DFT results

Crystal & Space group & Method & Remark & Formation energy [eV/atom] \\
\hline
orthorhombic Li$_2$SrSnTe$_2$Se$_2$ & Fmm2, no. 42 & TM & - & -1.05 \\
monoclinic SrPb$_2$O$_2$F$_2$ & C2/m, no. 12 & rVV10 & - & -2.34 \\
orthorhombic CsRbLi$_2$Hg$_2$S$_4$ & Cmm2, no. 35 & r2SCAN+D3(BJ)-ATM & doubtful: it includes the strain energy of another functional's geometry & -1.10 \\
orthorhombic CsRbCaClI$_3$ & Imm2, no. 44 & MS2 & doubtful: it includes the strain energy of another functional's geometry & -1.94 \\
tetragonal Mg$_2$ZrPd & P4/mmm, no. 123 & DFT (LDA) & - & -0.31 \\
rhombohedral LaPdAl$_4$Ge$_2$ & R$\bar{3}$m, no. 166 & optPBE-vdW & - & -0.60 \\
K2AgAs & Cmcm & DFT (PBEsol) & - & -0.37 \\
trigonal CsKBiF$_6$ & P3m1, no. 156 & hybrid DFT (HSE06) & - & -2.43 \\